r2SCAN meta-GGA gives V(K)× in KMnCO₃F (P6̄c2) (42-atom host supercell) (remark: not the ground state) a total spin moment per cell of 29 Bohr magnetons and a largest on-site spin moment of 4.217 Bohr magnetons.